Calculated properties

RPBE//rev-vdW-DF2 predicts that the reaction Mo(Cp)* → Mo(cyclo[CCHCHCHCH])* + H* on Mo(321) has a barrier height from the adsorbed reactant to the transition state of 0.54 eV. optB88-vdW//rev-vdW-DF2 predicts that the reaction cyclo[C(CH2CH3)CH2CH2CH2CH]* → cyclo[C(CH2CH3)CH2CH2CHCH]* + H* on Rh(211) (remark: the same calculation in rev-vdW-DF2 missed its lab check) has a barrier height from the adsorbed reactant to the transition state of 0.38 eV and a transition-state energy referenced to the vapor-phase reactant of -1.66 eV. RPBE//rev-vdW-DF2 gives the dissociation of adsorbed HCOOH into adsorbed COOH and H on Ru(10-15) (remark: the saddle is mainly another motion than the bond's breaking) a barrier height from the adsorbed reactant to the transition state of 0.16 eV and a transition-state energy referenced to the vapor-phase reactant of -0.37 eV. r²SCAN+rVV10//rev-vdW-DF2 predicts that the reaction I2* → 2 I* on Al-terminated γ-TiAl(110) (remark: the same calculation in rev-vdW-DF2 missed its lab check; the saddle is mainly another motion than the bond's breaking; the slab's lower magnetic state isn't used) has a barrier height from the adsorbed reactant to the transition state of 0.19 eV and a transition-state energy referenced to the vapor-phase reactant of -1.14 eV.